Simulation summary

Compound & Symmetry & Method & Formation energy [eV/atom] \\
\hline
Ni4BeB4 & C2/m & r²SCAN & -0.22 \\